{"compound": "NbNiPt", "space_group": "Pmmn", "method": "HSE06", "density of states within about 0.4 eV of the Fermi level [states/eV per atom]": 0.461}
{"compound": "VNiGa (11-20)", "space_group": "P6_3/mmc", "system": "thickness t = 4.1 Å", "method": "PBEsol", "work function [eV]": 4.98}
{"compound": "Y2Pt3PdGe4", "space_group": "P-4m2", "system": "V_Pt^0 (4-fold site), 30-atom simulation cell, with respect to the elemental phases", "method": "HSE06", "remark": "doubtful: it includes the strain energy of another functional's geometry", "formation energy [eV]": 2.23}
{"compound": "Zr3CN2", "space_group": "P-6m2", "system": "V_C^0, 36-atom simulation cell", "method": "HSE12s", "density of states within about 0.4 eV of the Fermi level [states/eV per atom]": 0.238}
{"compound": "Mg2PdNi", "space_group": "P4/mmm", "system": "Cd_Mg, sublattice concentration 1/16", "method": "r2SCAN", "density of states within about 0.4 eV of the Fermi level [states/eV per atom]": 0.356}
{"compound": "Zn3Si2GeC3S3", "space_group": "P31m", "method": "PBEsol", "electron effective mass [m_e]": 0.37}
{"compound": "Ba3Au (110)", "space_group": "Cmcm", "system": "thickness t = 8.4 Å", "method": "PET-OMAD-S (machine-learned potential)", "surface energy [J/m2]": 0.35}
{"compound": "Ga2Al2NP3", "space_group": "Pm", "system": "O_N (next to 2 Al and 2 Ga), sublattice concentration 1/4", "method": "r2SCAN", "remark": "doubtful: a label or description may not fit the structure that was computed", "mean distance from the doped site to its 4 nearest neighbours [Å]": 2.252}
{"compound": "B8As3P5", "space_group": "Cm", "method": "PBEsol+D3", "remark": "doubtful: it includes the strain energy of another functional's geometry", "formation energy [eV/atom]": -0.29}
{"compound": "Bi2Te3-type In2Te3", "space_group": "R-3m", "system": "Ca substituting for In, 1 in 14", "method": "r2SCAN-L", "remark": "doubtful: the cells may differ in a second way, such as a distortion that only some of them made, so their differences needn't come from the stated change", "density of states within about 0.4 eV of the Fermi level [states/eV per atom]": 0.404}
{"compound": "FePt2Au", "system": "(11-20) surface slab, about 8 Å thick, with copper in place of the outermost gold", "method": "r2SCAN", "density of states within about 0.2 eV of the Fermi level [states/eV per atom]": 0.610, "spin polarisation near the Fermi level [%]": -54.45, "largest spin moment on one atom [μB]": 3.380}
{"compound": "Gd2AgZn (110)", "space_group": "P4/mmm", "system": "thickness t = 10.1 Å", "method": "HSE06", "magnetic moment [μB/atom]": 3.84}
{"compound": "Y3Ag2Ga", "space_group": "C2/m", "method": "PBEsol", "bulk modulus [GPa]": 75}
{"compound": "eulytite (bismuth orthosilicate)", "system": "Mg_Si, sublattice concentration 1/6", "method": "r2SCAN", "substitution energy [eV]": 6.20}
{"compound": "ScHfZr2", "space_group": "P4/mmm", "method": "r2SCAN", "lattice constant a [Å]": 4.537, "lattice constant c [Å]": 4.503}
{"compound": "Ca2Ag3Au5P4", "space_group": "Pm", "method": "PET-MAD-S 1.6 (machine-learned potential)", "formation energy [eV/atom]": -0.37}